Calculated properties

At the r²SCAN level, Sr2Ni4ZnAs3 in P-4m2 shows a B0 of 100 GPa.

According to r²SCAN, RuPSe in #14 has a B0 of 164 GPa.

At the r²SCAN level, ordered MgGa0.5Al0.5 in #123 shows a B0 of 57 GPa.

According to r²SCAN, Hf2Ru6C in #225 has a B0 of 269 GPa.

According to r²SCAN+rVV10, BiInTe in Pnma has a B0 of 25 GPa.

At the r²SCAN level, Mn3P4 in #12 shows a B0 of 93 GPa.

According to r²SCAN, Ti6FeTe2 in P-62m has a B0 of 119 GPa.

At the r²SCAN level, thallium(I) dihydrogen phosphite in #33 shows a B0 of 13 GPa.

At the r²SCAN level, ThPt2B2C in #139 shows a B0 of 230 GPa.

At the r²SCAN level, BaLu2O4 in #63 shows a B0 of 133 GPa.

At the r²SCAN level, Ta3NbC2As2 in #156 shows a B0 of 228 GPa.

According to r²SCAN, KY2CuS4 in Cmcm has a B0 of 58 GPa.

At the r²SCAN+rVV10 level, Sr7Sb3N2 in #139 shows a B0 of 46 GPa.

According to r²SCAN, CaYPt2P2 in #164 has a B0 of 115 GPa.

At the r²SCAN level, Sc5Se4S in Immm shows a B0 of 91 GPa.

At the r²SCAN+U level, NiPdGaF6 in #15 shows a B0 of 56 GPa.